Calculations on RuO2* dissociation to RuO* + O* on O/Ru(0001) with an initial coverage of 3.9 O atoms/nm² (periodic surface cell of 1.02 square nanometres) with r²SCAN+rVV10//rev-vdW-DF2 (remark: this method puts whole depositions too far uphill; the layer rearranges into a higher form than its reference, and a lower one may exist) yield a reaction energy at infinite separation of the adsorbed species of 0.21 eV.
Calculations on the decomposition of the HCl adsorbate to Cl and H adatoms on cobalt (0001) with rev-vdW-DF2 (remark: not checked against measurements) yield a reaction energy at infinite separation of the adsorbed species of -1.83 eV.
With rev-vdW-DF2//r²SCAN+rVV10, we obtain for the reaction Ru(tmm)(CO)3 → Ru(tmm)(CO)2* + CO* (Ru(tmm)(CO)3 = tricarbonyl(trimethylenemethane)ruthenium) at a full inhibitor layer of trichloro(propyl)silane (bound by Si(nPr)Cl3 → SiC3H7Cl2* + Cl*; 2.0 per nm²), less one molecule per cell, on clean (111) surface of copper (1.48 nm² periodic slab model) (remark: not checked against measurements; the inhibitors move aside, over an unknown barrier) a ΔE_rxn (separated reactants → adsorbed products) of -0.91 eV.
With RPBE//r²SCAN+rVV10, we obtain for the etch step (*Ge)2(*GeH)SiH + H(g) → (*Ge)(*GeH)SiH2 + *Ge• (H• breaking the Si-Ge back bond, from the Si side; Ge in place of three of the site's Si neighbours) on (2×1)-reconstructed Si(100) carrying one H on every dimer atom (in-plane supercell area: 1.18 nm2) (remark: not checked against measurements) a reaction energy with the separated reactants as the zero of energy of -1.08 eV.